Simulation summary

- LiMnVO4 (Cmcm): r²SCAN+U magnitude of e²qQ/h at the Mn site 14.0 MHz, highest nuclear quadrupole resonance frequency of manganese 4.08 MHz, main component V_zz of the EFG tensor at V 2.03 ×10²¹ V/m², EFG asymmetry (V) 0.35, magnitude of e²qQ/h at the V site 2.55 MHz, highest nuclear quadrupole resonance frequency of vanadium 0.540 MHz
- La3Mg2Ag3 (P63/mcm, hexagonal): r2SCAN meta-GGA magnitude of e²qQ/h at the Mg site 0.415 MHz, highest nuclear quadrupole resonance frequency of magnesium 0.124 MHz, main component V_zz of the EFG tensor at Ag 8.72 ×10²¹ V/m², EFG asymmetry (Ag) 0.31
- CaAu10Ga2 (Fmmm, orthorhombic): r2SCAN meta-GGA magnitude of e²qQ/h at the Ga site 11.7 MHz, highest nuclear quadrupole resonance frequency of gallium 5.91 MHz
- Gd2Ni2Cu (Immm, orthorhombic): r2SCAN meta-GGA magnitude of e²qQ/h at the Ni site 24.1 MHz, highest nuclear quadrupole resonance frequency of nickel 12.2 MHz, main component V_zz of the EFG tensor at Cu -5.77 ×10²¹ V/m², EFG asymmetry (Cu) 1, magnitude of e²qQ/h at the Cu site 30.7 MHz, highest nuclear quadrupole resonance frequency of copper 17.7 MHz
- La2NiRh3Ge4 (P-4m2, tetragonal): r2SCAN meta-GGA magnitude of e²qQ/h at the Ni site 12.7 MHz, highest nuclear quadrupole resonance frequency of nickel 6.36 MHz
- C14 Laves phase Mo2Ni3Si: r2SCAN meta-GGA magnitude of e²qQ/h at the Ni site 5.41 MHz, highest nuclear quadrupole resonance frequency of nickel 2.87 MHz, main component V_zz of the EFG tensor at Si -1.65 ×10²¹ V/m², EFG asymmetry (Si) 0.00
- Ba3MgGe2 (Ibam, orthorhombic): r2SCAN meta-GGA magnitude of e²qQ/h at the Ge site 29.9 MHz, highest nuclear quadrupole resonance frequency of germanium 4.77 MHz
- CaMg2Rh2 (P4/mbm): r2SCAN meta-GGA magnitude of e²qQ/h at the Mg site 3.11 MHz, highest nuclear quadrupole resonance frequency of magnesium 0.843 MHz, main component V_zz of the EFG tensor at Rh -9.27 ×10²¹ V/m², EFG asymmetry (Rh) 0.72
- Sr2GaMoO6 (P21/c, monoclinic): r²SCAN+U magnitude of e²qQ/h at the Ga site 19.4 MHz, highest nuclear quadrupole resonance frequency of gallium 9.84 MHz, main component V_zz of the EFG tensor at Mo 6.83 ×10²¹ V/m², EFG asymmetry (Mo) 0.11, magnitude of e²qQ/h at the Mo site 3.63 MHz, highest nuclear quadrupole resonance frequency of molybdenum 1.09 MHz
- KSrCoBr5 (C2/c): r²SCAN+U+rVV10 magnitude of e²qQ/h at the Sr site 40.9 MHz, highest nuclear quadrupole resonance frequency of strontium 6.78 MHz, main component V_zz of the EFG tensor at Co 1.17 ×10²¹ V/m², EFG asymmetry (Co) 0.99, magnitude of e²qQ/h at the Co site 11.9 MHz, highest nuclear quadrupole resonance frequency of cobalt 2.28 MHz
- KAs4O6At (P6/mmm, hexagonal): r²SCAN+rVV10 magnitude of e²qQ/h at the As site 181 MHz, highest nuclear quadrupole resonance frequency of arsenic 90.3 MHz, main component V_zz of the EFG tensor at O 10.2 ×10²¹ V/m², EFG asymmetry (O) 0.85, magnitude of e²qQ/h at the O site 6.29 MHz, highest nuclear quadrupole resonance frequency of oxygen 1.70 MHz
- Na3Bi2MnS6 (C2/m, monoclinic): r2SCAN meta-GGA magnitude of e²qQ/h at the Mn site 25.0 MHz, highest nuclear quadrupole resonance frequency of manganese 7.51 MHz
- BiInBr4 (C2/c, monoclinic): r²SCAN+rVV10 magnitude of e²qQ/h at the In site 60.8 MHz, highest nuclear quadrupole resonance frequency of indium 9.81 MHz
- KLuGeSe3 (P21/m): r²SCAN+rVV10 magnitude of e²qQ/h at the Lu site 82.3 MHz, highest nuclear quadrupole resonance frequency of lutetium 16.9 MHz, main component V_zz of the EFG tensor at Ge -7.58 ×10²¹ V/m², EFG asymmetry (Ge) 0.36, magnitude of e²qQ/h at the Ge site 35.9 MHz, highest nuclear quadrupole resonance frequency of germanium 5.92 MHz
- Cu2AuGeSe4 (I-42m): r2SCAN meta-GGA magnitude of e²qQ/h at the Ge site 3.85 MHz, highest nuclear quadrupole resonance frequency of germanium 0.641 MHz, main component V_zz of the EFG tensor at Se 25.6 ×10²¹ V/m², EFG asymmetry (Se) 0.35
- Cs2BaPu3O12 (P-1): r²SCAN+U magnitude of e²qQ/h at the Ba site 53.3 MHz, highest nuclear quadrupole resonance frequency of barium 28.4 MHz